DFT results

amorphous InGaZnO4, O atom (bonded to 1 In, 1 Ga and 1 Zn at 1.86 to 2.09 Å), defect-free, quenched sample 1 by HSE06 on r2SCAN geometries (remark: such values missed their lab check; a learned potential made the glass) => ¹⁷O quadrupolar coupling constant C_Q 4.72 MHz
In-Ga-Zn oxide (amorphous, 2:1:1 metal atomic ratio), O atom (neighbours Zn at 1.87 Å (which has 4 O), Ga at 1.95 Å (5 O), Zn at 2.07 Å (4 O), In at 2.28 Å (5 O); 2.17 Å from the defect) at an O vacancy (charge +2; the missing O was bonded to 1 In, 1 Ga and 2 Zn; nearest metals Zn at 1.9 Å, Ga at 2.0 Å, In at 2.0 Å, Zn at 2.7 Å and Zn at 3.7 Å) by LAK on r2SCAN geometries (remark: such values missed their lab check; a learned potential made the glass; includes a lasting rearrangement of the glass) => ¹⁷O quadrupolar coupling constant C_Q -2.35 MHz, quadrupolar asymmetry 0.34
In-Ga-Zn oxide (amorphous, 4:2:3 metal atomic ratio), O atom (bonded to 4 Zn at 1.91 to 2.15 Å), no defects, quench #5 by HSE06 on r2SCAN geometries (remark: such values missed their lab check; a learned potential made the glass; the sign means little, as η is near 1) => ¹⁷O quadrupolar coupling constant C_Q 2.56 MHz
amorphous In-Ga-Zn oxide (In:Ga:Zn = 3:1:2), O atom (bonded to 1 In, 1 Ga and 1 Zn; to 1 In, 1 Ga and 2 Zn without the defect; 3.10 Å from the defect) at interstitial H (charge +1; as a hydroxyl; nearest metals In at 2.5 Å, Zn at 2.5 Å, Zn at 2.5 Å, Ga at 2.7 Å and Ga at 3.0 Å) by HSE06 on r2SCAN geometries (remark: such values missed their lab check; a learned potential made the glass) => ¹⁷O quadrupolar coupling constant C_Q 4.03 MHz
In-Ga-Zn oxide (amorphous, 2:1:2 metal atomic ratio), O atom (bonded to 3 In; 3.23 Å from the defect) at an O vacancy holding one H (charge +1; as H on metal; the missing O was bonded to 2 In, 1 Ga and 1 Zn; nearest metals Zn at 1.9 Å, In at 2.2 Å, Ga at 2.4 Å, In at 2.6 Å and Zn at 3.1 Å) by r2SCAN (remark: such values missed their lab check; a learned potential made the glass) => ¹⁷O quadrupolar coupling constant C_Q 5.12 MHz, quadrupolar asymmetry 0.21